{"compound": "GaAs", "system": "pair made of beryllium substituting for gallium and an arsenic antisite on the gallium site (Be_Ga–As_Ga), spin-1/2 center with charge 0, near-Cs symmetry", "method": "PBEsol on HSE06 geometries", "net spin on all the As atoms [electrons]": 0.81, "net spin on all the Be atoms [electrons]": 0.01, "net spin on all the Ga atoms [electrons]": 0.18}
{"compound": "Ge", "system": "pair made of the vacancy and a substitutional arsenic impurity (V_Ge–As_Ge), measured cell parameters, net charge 0, electron spin 1/2, defect symmetry close to Cs", "method": "HSE", "remark": "probably depends on the cell's size; sensitive to the k-mesh", "net spin on all the As atoms [electrons]": 0.01, "net spin on all the Ge atoms [electrons]": 0.99}
{"compound": "rutile GeO2", "system": "pair made of a germanium-site vacancy and arsenic substituting for germanium (V_Ge–As_Ge), charge state -2, total spin 1/2, approximate point group C1", "method": "PBEsol on HSE06 geometries", "net spin on all the As atoms [electrons]": 0.00, "net spin on all the Ge atoms [electrons]": -0.02, "net spin on all the O atoms [electrons]": 1.02}